{"formula": "surface-hydroxylated m-HfO2(-111) (2.3 OH_t and 2.3 OH_br per nm²)", "case": "surface Hf atom (bonded to 6 O, and to Cl of the adsorbate; 1.6 Å below the adsorbate-free surface's top heavy atom; one of 2 alike) beside intact adsorbed AlMeCl2, coverage = 0.76/nm2", "xc": "r2SCAN+rVV10", "remark": "a bond of the surface opens", "smallest bonded Hf–O distance [Å]": 2.01, "longest Hf–O bond [Å]": 2.27, "Hf–Cl bond length to the adsorbate [Å]": 2.58}